monoclinic Cu11Ga3 [Pm] | BEEF-vdW | density of states within about 0.4 eV of the Fermi energy: 0.294 states/eV per atom
rhombohedral ordered Ga0.125Al0.875As0.5Sb0.5 [R3], neutral aluminum-on-antimony antisite defect (next to 4 Al), 32-atom supercell, elemental reference states | r2SCAN | formation energy: 2.15 eV
tetragonal YScSb [P4/nmm], (100) facet, 8.6 Å thick film | r²SCAN+SOC | density of states within about 0.2 eV of the Fermi energy: 1.136 states/eV per atom
SeS2 [P1], Ga substituting for Se (site 1 of 2), 1 in 12 | r²SCAN0 | total magnetization of the cell: 1 Bohr magnetons | maximum site-projected spin moment: 0.217 Bohr magnetons
trigonal Na2RuF6 [P-31m] | r2SCAN | lattice parameter a: 5.409 angstrom | lattice constant c: 4.644 angstrom
Mg8LaZn4 [I4/mmm] | LDA (remark: doubtful) | density of states within about 0.4 eV of the Fermi energy: 0.333 states/eV per atom
TiVCSi [Pmm2], neutral Ti vacancy (4-fold site), 32-atom cell, from the pure elements | HSE06 (remark: doubtful: it includes the strain energy of another functional's geometry) | formation energy: 3.74 eV
tetragonal Mg2Ni4C [I41/amd], (001) facet, 16.8 Å thick film | PBEsol | density of states within about 0.2 eV of the Fermi energy: 0.646 states/eV per atom
C15 NbCr2, hafnium atom occupying a niobium lattice site, 1-in-8 replacement | v2-sregTM | density of states within about 0.4 eV of the Fermi energy: 1.016 states/eV per atom
monoclinic AgCu2O4 [C2/c], fluorine atom occupying an oxygen lattice site, 1-in-16 replacement | HSE06 | energy of substitution: -1.62 eV
triclinic AgIn2Se3I [P1] | SCAN0 | computed VBM–CBM gap: 2.16 eV
TiNbWN3 [P-6], neutral Ti vacancy, 36-atom cell, from the pure elements | r2SCAN | formation energy: 4.97 eV